Simulation summary

KNaCdSnS4 in I-4 by PET-OMat-S (machine-learned potential) => shear modulus (Hill average) 7.98 GPa, Young's modulus (Hill average) 21.44 GPa, elastic constant C11 56.45 GPa, elastic constant C12 23.03 GPa, elastic constant C13 20.50 GPa, elastic constant C33 17.40 GPa
Ba2GaAgO4 in P4/mmm, on the lattice of Ba2ScAgO4 by r²SCAN => shear modulus (Hill average) 32.21 GPa, Young's modulus (Hill average) 82.80 GPa, elastic constant C11 99.68 GPa, elastic constant C12 38.17 GPa, elastic constant C13 45.21 GPa